hexagonal perovskite Ba3NiIr2O9 by r2SCAN+U -> nickel site moment 1.74 μ_B, iridium site moment 0.82 μ_B
K3Ce2NpSe6 in C2/m by r2SCAN+rVV10 -> me* 3.90 mₑ
RbCoTaS3 in P21/m by DFT (r2SCAN) -> Fermi-level DOS including spin-orbit effects 0.17 per eV per atom, cohesive energy with SOC 4.74 eV atom⁻¹
C7H10Al3FNO12P3 in P-1 by r2SCAN+rVV10 -> elastic constant C45 3.2 GPa, elastic constant C46 1.7 GPa, elastic constant C56 -0.4 GPa
Cs2Rb2PuO6 in C2/m by r2SCAN + SOC -> r²SCAN bandgap including SOC 0.47 eV
RhPtCuSn in F-43m by DFT (r2SCAN) -> E_form -0.33 eV atom⁻¹
Sc5As2Te2 in Cmce by DFT (r2SCAN) -> EFG Vzz (As) -1.22 ×10²¹ V/m², η of the EFG at As 0.23, As NQCC (absolute value) 9.20 MHz, highest ν_NQR(As) 4.64 MHz, EFG Vzz (Te) -2.19 ×10²¹ V/m², η of the EFG at Te 0.23
RbTl2HgBr5 in I4/mcm by r2SCAN+rVV10 -> ⟨q_Bader⟩(Rb) 0.86 e, ⟨q_Bader⟩(Tl) 0.69 e, ⟨q_Bader⟩(Hg) 0.67 e, ⟨q_Bader⟩(Br) -0.58 e
Ag3PuI2Cl6 in C2/m by hybrid DFT (HSE06) -> computed E_gap 0.00 eV
K2PtC2 in P-3m1 by DFT (r2SCAN) -> ⟨q_Bader⟩(K) 0.80 e, ⟨q_Bader⟩(Pt) -0.38 e, ⟨q_Bader⟩(C) -0.61 e
PrAuSn in P63/mmc by DFT (r2SCAN) -> intraband plasma frequency 2.36 eV, Fermi velocity vF (rms) 3.97 ×10⁵ m/s, ρ0λ product 45.4 ×10⁻¹⁶ Ω m², min. plasma freq. 1.52 eV, Drude plasma energy (maximum over directions) 2.69 eV, product of bulk resistivity and mean free path (ρ0λ) along the optimal axis 36.8 ×10⁻¹⁶ Ω m²
Y4Fe4Co12B3C in P-6m2 by DFT (r2SCAN) -> density of electronic states at εF 0.81 per eV per atom
Na2UTeO7 in Ama2 by DFT (r2SCAN) -> elastic constant C11 190 GPa, elastic constant C12 69.0 GPa, elastic constant C13 45.0 GPa, elastic constant C22 168 GPa, elastic constant C23 61.1 GPa, elastic constant C33 99.2 GPa
FePt4 in I4/m by DFT (r2SCAN) -> imaginary part of the dielectric constant due to interband transitions at 3 eV 15, imaginary part of the dielectric constant due to interband transitions at 5 eV 5.6
Mn3SnCl8 in R-3m by r2SCAN+U+rVV10 shifted to the HSE06 gap -> real part of the refractive index at 589 nm with the electric field perpendicular to c 2.00, refractive index nc at 589 nm 1.91
LaZrFe10 in Pmmm by DFT (r2SCAN) -> magnetization M 1.97 Bohr magnetons per atom